Calculated properties

PET-OMat-S (machine-learned potential) gives Ag$_6$SiZn (space group Pmm2, no. 25) (biaxially strained by +0.75% in the (001) plane) a volume of 17.2 Å³ per atom.
PBE+D3(BJ) predicts that S$_4$TaW (space group P$\bar{6}$m2, no. 187) (biaxially strained by +3% in the (0001) plane) has a strain normal to the (0001) plane of -0.645 %.
GGA-PBEsol gives O$_4$SnZr (space group C2, no. 5) (biaxially strained by +1.5% in the (001) plane, cell otherwise fixed) a theoretical smallest direct gap of 2.597 eV.
WC gives BiNbO$_6$Sr$_2$ (space group P4/mmm, no. 123) a density of states within about 0.2 eV of the Fermi level of 0.133 states/eV per atom.
GGA-PBEsol predicts that MgLi2 (space group Fd-3m) (+2% biaxial strain in the (001) plane) has a density of states within about 0.2 eV of the Fermi level of 0.527 states/eV per atom, an energy relative to the unstrained cell of 1.977 meV/atom and a mean in-plane stress, positive in tension of 0.733 GPa.
LDA gives SbScSeTe2 (space group R3m) a shear modulus (Hill average) of 29.09 GPa, a Young's modulus (Hill average) of 72.03 GPa, an elastic constant C11 of 90.33 GPa, an elastic constant C12 of 25.16 GPa, an elastic constant C13 of 28.18 GPa and an elastic constant C33 of 70.76 GPa.
PBE+D3(BJ) gives MoS$_2$Se$_2$Ta (space group P3m1, no. 156) a volume of 19.2 Å³ per atom.
GGA-PBE predicts that AgAu$_2$CuSn$_2$ (space group Immm, no. 71) (+0.75% [001] uniaxial strain) has a longest distance from Sn to its first shell of neighbours of 3.114 Å.